CuPt-ordered InGaP2 [R3m] (carriers: electrons) was studied in full matrix elements in PBEsol, on HSE06's bands, where its μe from full e–ph matrix elements equals 3000 cm² V⁻¹ s⁻¹.